Within finite-field PBEsol, those unreacted N-H bonds that were held in place (22 per cell) around the step N-H* + SiMe2(NMe2)2 → N-SiMe2(NMe2)* + HNMe2 on (0001)-oriented β-Si₃N₄ with 6.0 NH₂ and 6.0 NH surface species per nm² (1.5 nm² per periodic cell) (remark: not checked against measurements; the product may have lower forms; each bond is taken as a local mode) is found to have a sum of the infrared intensities of their stretching vibrations after the step, for light polarized along the surface normal of 193 km/mol.
Those unreacted O-H bonds that were held in place (1 per cell) around the step O-MoOCl3* + NH3 → O-MoOCl2(NH2)* + HCl (earlier: MoOCl4 binds at O-H and loses Cl as HCl) on α-cristobalite SiO2(101) with 4.9 single silanols per nm² (1.6 nm² cell) was studied in finite-field PBEsol (remark: not checked against measurements; the product may have lower forms; each bond is taken as a local mode), where its sum of the infrared intensities of their stretching vibrations after the step, for light polarized along the surface normal equals 2 km/mol.
Within finite-field PBEsol, those unreacted N-H bonds that were held in place (4 per cell) around the step O-H* + MoO2Cl2 → O-MoO2Cl* + HCl on AlN(10-10) surface with each top-layer Al capped by one OH and each top-layer N by one H (0.9 nm² per periodic cell) (remark: not checked against measurements; the product may have lower forms; each bond is taken as a local mode) is found to have a sum of the infrared intensities of their stretching vibrations after the step, for light polarized along the surface normal of 68 km/mol.
Those unreacted O-H bonds that were held in place (4 per cell) around the step O-H* + SiMe3(NMe2) → O-SiMe3* + HNMe2 on hydroxylated (001) surface of monoclinic ZrO₂ with 7.5 bridging OH groups per nm² (1.1 nm² per periodic cell) was studied in finite-field PBEsol (remark: not checked against measurements; the product may have lower forms; each bond is taken as a local mode), where its sum of the infrared intensities of their stretching vibrations after the step, for light polarized along the surface normal equals 19 km/mol.
Those unreacted Si-H bonds that were held in place (8 per cell) around the step PH3(g) → PH2* + H* (at two bonded surface atoms (bare Si and bare Si)) on Si(110) covered with hydrogen except at the reacting site (1.3 nm² per periodic cell) was studied in finite-field PBEsol (remark: not checked against measurements; the product may have lower forms; each bond is taken as a local mode), where its sum of the infrared intensities of their stretching vibrations after the step, for light polarized along the surface normal equals 49 km/mol.